DFT results

PBE0 run on Lu2AlGaO6 (R3) (remark: doubtful: it includes the strain energy of another functional's geometry) finished: energy of mixing from LuAlO3 and LuGaO3 in the R3c structure = 8.615 meV/atom